Relaxed structures from a DFT study of these cases:
- the reaction Sc* + pyridine(g) → Sc(py)* (py = pyridine) at a top Sc atom (originally bonded to 6 F) on ScF3(100) at its sixfold site
- the reaction Sc(py)* + 3 F* → Sc vacancy + ScF3(py)(g) (py = pyridine) at a top Sc atom (originally bonded to 6 F) on ScF3(100) at its sixfold site
- the reaction Sc* + 3 F* → Sc vacancy + ScF3(g) at a top Sc atom (originally bonded to 6 F) on ScF3(100) at its sixfold site
- the reaction Sc* + 3 F* + pyridine(g) → Sc vacancy + ScF3(py)(g) (py = pyridine) at a top Sc atom (originally bonded to 6 F) on ScF3(100) at its sixfold site
- the etch reaction ScF3(s) + pyridine(g) → ScF3(py)(g) (py = pyridine) of bulk ScF3 (Pm-3m)
- a top Sc atom (originally bonded to 6 F) carrying 1 py (py = pyridine) on ScF3(100) at its sixfold site

They can include metastable forms and reference structures, such as a clean host or a free molecule. Learned potentials proposed many of the starting structures, and made any amorphous part.

A slab (C5F90H5NSc30), relaxed in r2SCAN+rVV10 with the first 35 atoms held:
131
Lattice="12.7155 0 0 0 12.7155 0 0 0 32.5" pbc="T T F"
F 8.837 1.39 6.002
F 1.21 3.934 6.002
F 6.298 6.477 6
F 11.379 9.02 6.001
F 3.749 11.561 6.002
Sc 8.912 1.263 7.825
Sc 1.282 3.806 7.824
Sc 6.368 6.349 7.822
Sc 11.455 8.892 7.823
Sc 3.825 11.435 7.824
F 10.866 0.598 7.906
F 0.639 1.844 7.917
F 3.237 3.141 7.907
F 5.725 4.387 7.915
F 8.323 5.684 7.906
F 10.812 6.931 7.918
F 0.694 8.227 7.903
F 3.183 9.474 7.919
F 5.78 10.771 7.904
F 8.268 12.017 7.918
F 4.487 0.663 8.087
F 6.963 1.904 8.101
F 9.573 3.205 8.089
F 12.049 4.447 8.099
F 1.943 5.748 8.091
F 4.419 6.989 8.096
F 7.029 8.292 8.088
F 9.506 9.533 8.1
F 12.117 10.835 8.087
F 1.877 12.076 8.102
Sc 0.005 0.001 8.293
Sc 5.091 2.544 8.293
Sc 10.177 5.087 8.293
Sc 2.548 7.63 8.292
Sc 7.634 10.173 8.293
F 8.978 1.164 10.031
F 1.343 3.648 9.963
F 6.424 6.215 9.969
F 11.524 8.762 9.97
F 3.915 11.304 9.97
F 12.637 0.217 10.198
F 5 2.677 10.207
F 10.083 5.249 10.205
F 2.477 7.803 10.205
F 7.538 10.313 10.206
Sc 1.276 3.809 11.91
F 12.073 4.433 11.927
F 1.921 5.729 11.902
Sc 6.369 6.343 11.92
F 6.99 8.256 11.942
Sc 11.456 8.898 11.919
F 12.097 10.815 11.894
Sc 3.826 11.426 11.918
F 1.912 12.076 11.895
F 4.452 0.625 12.008
Sc 8.91 1.261 12.039
F 6.98 1.894 12.018
F 9.55 3.192 12.033
F 4.449 6.98 12
F 9.54 9.519 11.985
F 3.168 3.175 12.208
F 5.729 4.446 12.204
F 8.269 5.725 12.223
F 10.834 7.005 12.206
F 0.638 8.266 12.223
F 3.191 9.529 12.216
F 8.28 12.05 12.225
Sc 0.019 12.704 12.212
F 10.842 0.619 12.255
F 0.662 1.902 12.288
Sc 5.091 2.53 12.262
Sc 10.186 5.081 12.261
Sc 2.549 7.612 12.26
Sc 7.636 10.151 12.266
F 5.713 10.8 12.26
F 1.176 4.147 13.939
F 8.86 1.387 14.039
F 6.291 6.498 13.991
F 11.411 9.136 14
F 3.623 11.588 13.988
F 5.088 2.431 14.217
F 10.329 5.061 14.216
F 2.591 7.483 14.225
F 7.683 9.874 14.201
F 0.179 12.299 14.165
F 0.689 1.855 15.518
Sc 1.256 3.787 15.823
Sc 6.367 6.365 15.903
Sc 11.454 8.931 15.908
Sc 3.807 11.423 15.887
F 8.267 12.027 15.855
F 10.885 0.59 15.968
F 3.12 3.16 15.96
F 5.658 10.783 16.026
Sc 0.03 0.004 16.126
Sc 8.877 1.238 16.13
F 9.545 3.175 16.144
F 8.244 5.741 16.114
F 10.886 7.048 16.115
F 0.613 8.308 16.118
F 6.953 1.881 16.214
F 5.739 4.491 16.169
F 3.174 9.557 16.151
F 4.38 0.56 16.289
Sc 5.073 2.537 16.33
F 12.131 4.304 16.317
Sc 10.188 5.064 16.336
F 1.874 5.63 16.276
F 4.497 6.957 16.279
F 6.981 8.193 16.325
F 9.612 9.512 16.312
Sc 7.638 10.177 16.322
Sc 2.539 7.585 16.362
F 12.109 10.797 16.441
F 1.944 12.047 16.413
H 2.314 1.337 17.786
F 9.041 1.045 17.977
N 0.267 1.162 18.091
F 4.697 2.653 18.143
F 7.519 10.332 18.144
C 1.444 1.809 18.227
F 10.199 5.197 18.18
F 2.451 7.646 18.197
H 10.955 1.163 18.549
C 11.893 1.695 18.669
C 1.554 3.036 18.86
H 2.53 3.503 18.93
C 11.926 2.911 19.34
C 0.405 3.608 19.41
H 11.009 3.318 19.743
H 0.449 4.582 19.882

A slab (C5F90H5NSc30), relaxed in r2SCAN+rVV10 with the first 35 atoms held:
131
Lattice="12.7155 0 0 0 12.7155 0 0 0 32.5" pbc="T T F"
F 8.837 1.39 6.002
F 1.21 3.934 6.002
F 6.298 6.477 6
F 11.379 9.02 6.001
F 3.749 11.561 6.002
Sc 8.912 1.263 7.825
Sc 1.282 3.806 7.824
Sc 6.368 6.349 7.822
Sc 11.455 8.892 7.823
Sc 3.825 11.435 7.824
F 10.866 0.598 7.906
F 0.639 1.844 7.917
F 3.237 3.141 7.907
F 5.725 4.387 7.915
F 8.323 5.684 7.906
F 10.812 6.931 7.918
F 0.694 8.227 7.903
F 3.183 9.474 7.919
F 5.78 10.771 7.904
F 8.268 12.017 7.918
F 4.487 0.663 8.087
F 6.963 1.904 8.101
F 9.573 3.205 8.089
F 12.049 4.447 8.099
F 1.943 5.748 8.091
F 4.419 6.989 8.096
F 7.029 8.292 8.088
F 9.506 9.533 8.1
F 12.117 10.835 8.087
F 1.877 12.076 8.102
Sc 0.005 0.001 8.293
Sc 5.091 2.544 8.293
Sc 10.177 5.087 8.293
Sc 2.548 7.63 8.292
Sc 7.634 10.173 8.293
F 8.96 1.164 9.969
F 1.348 3.719 9.974
F 6.44 6.266 9.972
F 11.556 8.822 9.955
F 3.872 11.363 10.033
F 12.636 0.068 10.206
F 5.016 2.663 10.209
F 10.084 5.179 10.206
F 2.462 7.729 10.21
F 7.557 10.309 10.209
Sc 8.905 1.267 11.918
Sc 1.281 3.811 11.927
Sc 6.367 6.361 11.925
Sc 11.454 8.89 11.901
F 9.546 9.532 11.926
F 6.995 1.891 12.026
F 9.526 3.186 12.032
F 12.072 4.423 12.012
F 1.882 5.724 12.036
F 4.444 6.97 12.011
F 7.002 8.274 12.025
Sc 3.832 11.44 12.044
F 10.813 0.648 12.128
F 4.445 0.664 12.071
F 0.668 1.898 12.091
F 5.757 4.458 12.136
F 10.84 6.976 12.087
F 12.068 10.813 12.139
F 1.881 12.056 12.067
Sc 0.006 0.005 12.232
F 3.184 3.211 12.221
F 8.273 5.741 12.219
F 0.64 8.29 12.205
F 3.209 9.512 12.196
F 5.758 10.818 12.24
F 8.3 12.081 12.208
Sc 5.095 2.551 12.274
Sc 10.179 5.082 12.266
Sc 2.549 7.625 12.279
Sc 7.653 10.168 12.278
F 8.928 1.372 13.997
F 1.158 3.817 14.018
F 6.284 6.477 14
F 11.277 8.85 13.95
F 3.75 11.525 14.042
F 12.652 0.215 14.214
F 5.225 2.607 14.223
F 10.261 5.028 14.227
F 2.536 7.429 14.229
F 7.853 10.014 14.231
Sc 11.448 8.902 15.85
F 12.04 10.83 15.829
Sc 8.907 1.293 15.908
Sc 1.271 3.822 15.935
Sc 6.359 6.375 15.915
F 4.482 0.658 16.048
F 3.188 9.513 15.951
F 5.799 10.799 16
F 3.136 3.198 16.109
F 8.243 5.745 16.103
Sc 3.867 11.433 16.136
F 1.87 12.121 16.127
F 8.395 12.109 16.108
Sc 0.013 0.008 16.216
F 9.548 3.139 16.235
F 5.782 4.506 16.207
F 10.865 7.028 16.165
F 0.589 8.338 16.188
F 7.079 1.882 16.307
F 12.121 4.4 16.287
F 1.865 5.664 16.296
F 4.501 6.961 16.293
F 7.024 8.204 16.344
F 10.793 0.692 16.363
F 0.646 1.94 16.43
Sc 5.095 2.538 16.359
Sc 10.178 5.098 16.366
Sc 2.556 7.657 16.363
F 9.654 9.517 16.36
Sc 7.665 10.17 16.365
F 3.777 11.403 17.995
H 10.434 11.776 18.086
F 4.993 2.609 18.19
F 10.104 5.146 18.201
F 2.463 7.763 18.198
F 7.791 10.359 18.198
N 12.494 11.879 18.301
C 11.281 11.409 18.651
H 1.83 11.796 18.65
C 0.859 11.429 18.965
C 11.104 10.474 19.653
H 10.103 10.127 19.876
C 0.761 10.49 19.979
C 12.227 10.001 20.326
H 1.665 10.138 20.457
H 12.127 9.254 21.104

A slab (C5F90H5NSc30), relaxed in r2SCAN+rVV10 with the first 35 atoms held:
131
Lattice="12.7155 0 0 0 12.7155 0 0 0 32.5" pbc="T T F"
F 8.837 1.39 6.002
F 1.21 3.934 6.002
F 6.298 6.477 6
F 11.379 9.02 6.001
F 3.749 11.561 6.002
Sc 8.912 1.263 7.825
Sc 1.282 3.806 7.824
Sc 6.368 6.349 7.822
Sc 11.455 8.892 7.823
Sc 3.825 11.435 7.824
F 10.866 0.598 7.906
F 0.639 1.844 7.917
F 3.237 3.141 7.907
F 5.725 4.387 7.915
F 8.323 5.684 7.906
F 10.812 6.931 7.918
F 0.694 8.227 7.903
F 3.183 9.474 7.919
F 5.78 10.771 7.904
F 8.268 12.017 7.918
F 4.487 0.663 8.087
F 6.963 1.904 8.101
F 9.573 3.205 8.089
F 12.049 4.447 8.099
F 1.943 5.748 8.091
F 4.419 6.989 8.096
F 7.029 8.292 8.088
F 9.506 9.533 8.1
F 12.117 10.835 8.087
F 1.877 12.076 8.102
Sc 0.005 0.001 8.293
Sc 5.091 2.544 8.293
Sc 10.177 5.087 8.293
Sc 2.548 7.63 8.292
Sc 7.634 10.173 8.293
F 8.975 1.156 9.985
F 1.347 3.689 9.983
F 6.416 6.23 9.978
F 11.516 8.77 9.968
F 3.915 11.311 9.96
F 12.641 0.163 10.204
F 4.98 2.699 10.205
F 10.121 5.228 10.21
F 2.479 7.746 10.213
F 7.544 10.311 10.205
F 7.002 1.96 11.896
Sc 1.295 3.797 11.935
Sc 6.374 6.348 11.932
Sc 11.45 8.894 11.916
Sc 3.817 11.442 11.906
F 1.923 12.132 11.885
F 4.516 0.62 12.001
Sc 8.909 1.265 11.961
F 9.626 3.163 12.006
F 12.12 4.5 12.017
F 1.977 5.701 12.032
F 4.47 7.034 12.037
F 7.048 8.246 11.97
F 9.55 9.573 11.988
F 12.143 10.789 11.964
F 10.794 0.545 12.174
F 0.599 1.919 12.239
F 3.176 3.116 12.22
F 5.687 4.47 12.219
F 8.26 5.666 12.2
F 10.777 7.014 12.208
F 0.619 8.208 12.205
F 3.137 9.554 12.187
F 5.696 10.754 12.219
F 8.226 12.084 12.208
Sc 5.115 2.532 12.264
Sc 10.194 5.074 12.27
Sc 2.552 7.625 12.276
Sc 7.63 10.165 12.258
Sc 0.011 12.702 12.255
F 8.669 1.466 13.971
F 1.267 3.924 14.01
F 6.34 6.508 14.008
F 11.392 9.091 13.986
F 3.678 11.61 13.96
F 5.22 2.426 14.231
F 10.27 5.011 14.228
F 2.585 7.563 14.245
F 7.671 9.975 14.208
F 0.312 12.42 14.191
F 11.024 0.983 14.92
Sc 9.198 1.225 15.873
Sc 1.374 3.836 15.917
Sc 6.403 6.395 15.922
Sc 11.43 8.952 15.894
Sc 3.726 11.518 15.873
F 8.437 12.07 15.899
Sc 12.449 0.141 16.148
F 8.283 5.77 16.142
F 10.894 7.058 16.09
F 5.64 10.869 16.058
F 0.658 1.972 16.229
F 3.23 3.167 16.151
F 5.83 4.496 16.171
F 0.604 8.371 16.17
F 3.191 9.623 16.16
F 1.869 12.126 16.223
F 4.445 0.605 16.289
F 7.232 1.833 16.314
F 9.666 3.139 16.268
F 12.229 4.463 16.282
F 1.964 5.692 16.294
F 4.523 6.988 16.279
F 6.984 8.248 16.341
F 9.567 9.486 16.303
Sc 7.607 10.241 16.317
F 11.956 10.867 16.292
Sc 5.287 2.502 16.361
Sc 10.247 5.093 16.36
Sc 2.564 7.672 16.381
F 10.628 0.514 17.183
H 2.108 1.073 18.08
F 7.586 10.474 18.142
F 5.082 2.563 18.191
F 10.219 5.248 18.191
F 2.496 7.782 18.214
N 0.345 0.034 18.37
C 1.519 0.518 18.801
H 11.347 11.71 18.848
C 12.301 12.055 19.227
C 1.982 0.314 20.089
H 2.937 0.729 20.383
C 12.699 11.793 20.528
C 1.205 12.283 20.965
H 12.057 11.213 21.176
H 1.548 12.085 21.973

A slab (C5F90H5NSc30), relaxed in r2SCAN+rVV10 with the first 35 atoms held:
131
Lattice="12.7155 0 0 0 12.7155 0 0 0 32.5" pbc="T T F"
F 8.837 1.39 6.002
F 1.21 3.934 6.002
F 6.298 6.477 6
F 11.379 9.02 6.001
F 3.749 11.561 6.002
Sc 8.912 1.263 7.825
Sc 1.282 3.806 7.824
Sc 6.368 6.349 7.822
Sc 11.455 8.892 7.823
Sc 3.825 11.435 7.824
F 10.866 0.598 7.906
F 0.639 1.844 7.917
F 3.237 3.141 7.907
F 5.725 4.387 7.915
F 8.323 5.684 7.906
F 10.812 6.931 7.918
F 0.694 8.227 7.903
F 3.183 9.474 7.919
F 5.78 10.771 7.904
F 8.268 12.017 7.918
F 4.487 0.663 8.087
F 6.963 1.904 8.101
F 9.573 3.205 8.089
F 12.049 4.447 8.099
F 1.943 5.748 8.091
F 4.419 6.989 8.096
F 7.029 8.292 8.088
F 9.506 9.533 8.1
F 12.117 10.835 8.087
F 1.877 12.076 8.102
Sc 0.005 0.001 8.293
Sc 5.091 2.544 8.293
Sc 10.177 5.087 8.293
Sc 2.548 7.63 8.292
Sc 7.634 10.173 8.293
F 8.938 1.161 9.973
F 1.326 3.672 9.974
F 6.441 6.249 9.97
F 11.542 8.768 9.964
F 3.859 11.348 10.019
F 12.68 0.15 10.203
F 5.032 2.672 10.208
F 10.105 5.226 10.211
F 2.45 7.756 10.206
F 7.567 10.316 10.205
Sc 8.902 1.263 11.925
Sc 1.275 3.806 11.924
Sc 6.361 6.354 11.922
Sc 11.451 8.889 11.91
F 9.539 9.509 11.925
F 4.439 0.661 12.025
F 9.512 3.19 12.003
F 12.064 4.414 12.01
F 1.874 5.721 11.966
F 4.438 6.962 11.981
F 6.991 8.267 12.007
F 12.07 10.816 11.993
Sc 3.829 11.434 12.028
F 10.815 0.656 12.089
F 6.992 1.881 12.062
F 1.876 12.056 12.075
F 0.661 1.898 12.22
F 3.178 3.205 12.204
F 5.756 4.449 12.152
F 8.27 5.743 12.22
F 10.839 6.985 12.214
F 0.632 8.278 12.237
F 3.199 9.506 12.212
F 5.754 10.811 12.207
F 8.306 12.075 12.225
Sc -0.001 12.712 12.225
Sc 5.088 2.542 12.273
Sc 10.172 5.078 12.271
Sc 2.545 7.614 12.269
Sc 7.648 10.16 12.271
F 8.99 1.379 14.009
F 1.197 3.923 14.008
F 6.265 6.476 13.996
F 11.32 9.081 13.972
F 3.784 11.557 14.012
F 5.182 2.571 14.224
F 10.235 4.956 14.232
F 2.569 7.342 14.209
F 7.832 9.988 14.214
F 12.511 12.713 14.213
F 3.169 9.496 15.84
Sc 8.921 1.262 15.922
Sc 1.281 3.839 15.919
Sc 6.346 6.359 15.911
Sc 11.428 8.898 15.873
F 5.77 10.777 15.953
F 1.856 12.09 15.974
F 4.474 0.639 16.094
F 3.129 3.18 16.134
F 8.227 5.71 16.123
F 10.836 7.018 16.096
F 0.576 8.272 16.054
Sc 3.848 11.416 16.102
F 8.371 12.09 16.067
F 5.761 4.489 16.176
Sc 0.017 12.705 16.223
F 0.62 1.944 16.3
F 7.085 1.872 16.28
F 9.563 3.109 16.299
F 12.128 4.405 16.289
F 4.495 6.949 16.332
Sc 2.552 7.658 16.326
F 7.012 8.183 16.318
F 9.614 9.488 16.346
F 12.065 10.775 16.289
F 10.795 0.659 16.429
Sc 5.097 2.519 16.361
Sc 10.17 5.079 16.364
F 1.883 5.661 16.356
Sc 7.634 10.158 16.353
F 3.67 11.312 17.948
F 2.377 7.924 18.143
F 5.029 2.624 18.194
F 10.158 5.172 18.2
F 7.629 10.344 18.178
H 1.289 10.706 18.177
N 0.3 12.51 18.435
H 12.085 1.588 18.88
C 0.976 11.447 18.899
C 12.628 0.748 19.299
C 1.291 11.301 20.238
H 1.857 10.435 20.553
C 0.187 0.67 20.651
C 0.892 12.286 21.127
H 12.574 1.46 21.312
H 1.13 12.205 22.18
